Computed values

crystal & case & method & remark & average high-frequency dielectric constant ε$_∞$ \\
\hline
P42/nmc-phase ZrO$_2$ with 3.12% Y and 3.12% Sc cation substitution, compensated by vacancies on 1.56% of the O sites & zero external stress, random alloy modelled by one Zr$_{30}$YScO$_{63}$ SQS & GGA-PBEsol & not checked against measurements & 5.52 \\
monoclinic (P21/c) HfO2 with Gd on 6.25% of the cation sites, Ti on 3.12% of the cation sites and compensating vacancies on 1.56% of the O sites & stress-free, one quasi-random Hf29Gd2TiO63 cell & GGA-PBEsol & not checked against measurements & 4.94 \\
polar orthorhombic (Pca21) Hf0.5Zr0.5O2 with Gd on 6.25% of the cation sites and compensating vacancies on 1.56% of the O sites & stress-free, one quasi-random Hf15Zr15Gd2O63 cell & GGA-PBEsol & not checked against measurements & 5.26 \\
O-deficient, Mn-doped monoclinic HfO$_2$ (P21/c), 3.12% of cation sites holding Mn and 1.56% of O sites empty for charge neutrality & zero external stress, random alloy modelled by one Hf$_{31}$MnO$_{63}$ SQS & HSE & not checked against measurements & 4.23 \\
t-phase ZrO$_2$ (space group P42/nmc) with 6.25 cation% La and 3.12 cation% W & zero external stress, random alloy modelled by one Zr$_{29}$La$_2$WO$_{64}$ SQS & DFT-LDA & not checked against measurements & 5.59 \\
polar orthorhombic (Pca21) ZrO2 with Dy on 6.25% of the cation sites and compensating vacancies on 1.56% of the O sites & stress-free, one quasi-random Zr30Dy2O63 cell & HSE & not checked against measurements & 4.61 \\
Hf$_{0.5}$Zr$_{0.5}$O$_2$ in the tetragonal P42/nmc phase with 12.5% cerium substitution on the cation sublattice & in-plane lattice fixed to the polar phase's (111) plane at 0% biaxial strain, most stable orientation of this phase, one Hf$_{14}$Zr$_{14}$Ce$_4$O$_{64}$ special quasirandom structure & r2SCAN+rVV10 & not checked against measurements; the tetragonal cell is distorted, and is tetragonal only on average & 5.20 \\
ZrO$_2$ in the tetragonal P42/nmc phase with 6.25% titanium substitution on the cation sublattice & in-plane lattice fixed to the polar phase's (111) plane at -1% biaxial strain, most stable orientation of this phase, one Zr$_{30}$Ti$_2$O$_{64}$ special quasirandom structure & r2SCAN+rVV10 & not checked against measurements & 5.15 \\
Hf$_{0.25}$Zr$_{0.75}$O$_2$ (polar orthorhombic Pca2₁) doped with Sc on 6.25% of the cation sublattice and charge-balanced by vacancies on 1.56% of O sites & zero external stress, random alloy modelled by one Zr$_{23}$Hf$_7$Sc$_2$O$_{63}$ SQS & GGA-PBEsol & not checked against measurements & 5.37 \\
O-deficient, Tm-doped monoclinic HfO$_2$ (P21/c), 12.5% of cation sites holding Tm and 3.12% of O sites empty for charge neutrality & zero external stress, random alloy modelled by one Hf$_{28}$Tm$_4$O$_{62}$ SQS & r2SCAN+rVV10 & not checked against measurements & 4.46 \\
Hf$_{0.5}$Zr$_{0.5}$O$_2$:La,Ga (P21/c monoclinic), La on 6.25% and Ga on 6.25% of cation sites, compensating vacancies on 3.12% of O sites & zero external stress, random alloy modelled by one Hf$_{14}$Zr$_{14}$La$_2$Ga$_2$O$_{62}$ SQS & GGA-PBEsol & not checked against measurements & 5.04 \\
polar orthorhombic (Pca21) HfO2 with La on 3.12% of the cation sites and Nb on 3.12% of the cation sites & stress-free, one quasi-random Hf30LaNbO64 cell & HSE & not checked against measurements & 4.46 \\
charge-compensated Mg-doped tetragonal HfO$_2$ (P42/nmc) with Mg on 3.12% of cation sites and vacancies on 1.56% of O sites & in-plane lattice fixed to the polar phase's (001) plane at +1% biaxial strain, most stable orientation of this phase, one Hf$_{31}$MgO$_{63}$ special quasirandom structure & GGA-PBEsol & not checked against measurements; the tetragonal cell is distorted, and is tetragonal only on average & 5.03 \\
charge-compensated Co-doped tetragonal ZrO$_2$ (P42/nmc) with Co on 6.25% of cation sites and vacancies on 3.12% of O sites & zero external stress, random alloy modelled by one Zr$_{30}$Co$_2$O$_{62}$ SQS & r2SCAN+rVV10 & not checked against measurements & 5.06 \\
HfO$_2$ in the tetragonal P42/nmc phase with 6.25% cerium substitution on the cation sublattice & in-plane lattice fixed to the polar phase's (111) plane at -3% biaxial strain, most stable orientation of this phase, one Hf$_{30}$Ce$_2$O$_{64}$ special quasirandom structure & r2SCAN+rVV10 & not checked against measurements; the tetragonal cell is distorted, and is tetragonal only on average & 4.75 \\
Gd,Ge-codoped polar orthorhombic (Pca2_1) Hf$_{0.5}$Zr$_{0.5}$O$_2$ with Gd on 12.5% and Ge on 6.25% of the cation sites and compensating vacancies on 3.12% of the O sites & zero external stress, random alloy modelled by one Hf$_{13}$Zr$_{13}$Gd$_4$Ge$_2$O$_{62}$ SQS & DFT-LDA & not checked against measurements & 5.14 \\